When CaNiCo₂O₆ in #12 (temperature: 300) is calculated with Boltzmann equation in the hybrid HSE06, the Tr(κph)/3 at room temperature at the HSE06 level is 35.4 W/(m K), the κL along the lowest-κ direction at room temperature (HSE06, BTE) is 8.37 W/(m K), the max/min LTC anisotropy at room temperature (DFT-HSE06 + BTE) is 6.30, the HSE06 mean relative line width of the phonon modes at room temperature from the Peierls-Boltzmann equation is 0.50 % and the κC/(κP + κC) at room temperature (phonon BTE, HSE06) is 1.00 %. When Ba₂MgIrO₆ in #225 (temperature: 300) is calculated with Boltzmann equation in the hybrid HSE06 (remark: without scattering by spins), the Tr(κph)/3 at room temperature at the HSE06 level is 7.6 W/(m K), the κL along the lowest-κ direction at room temperature (HSE06, BTE) is 7.58 W/(m K) and the max/min LTC anisotropy at room temperature (DFT-HSE06 + BTE) is 1.00.